AuBa2Cu5La2 [P-3m1], compare: mixture / DFT-PBEsol / volume V from the PBE functional revised for solids (PBEsol) 25.87 A^3/atom / E_f (PBEsol) -0.222 eV atom⁻¹
K2NaSrCaY3Mn4O16 [P1] / hybrid DFT (HSE06) / calculated band gap Eg 1.69 eV